Computed values

With r2SCAN+rVV10 shifted to the HSE06 gap, we obtain for Cs5AgAs2 (R-3m) an ordinary refractive index at 589 nm of 3.11 and a c-axis refractive index at 589 nm of 3.59.

Calculations on LaNi2Al9 (No. 191) with r²SCAN yield a reflectance at a wavelength of 450 nm of 62 %, a reflectance at a wavelength of 550 nm of 66 %, a reflectance at a wavelength of 633 nm of 64 % and a reflectance at a wavelength of 650 nm of 64 %.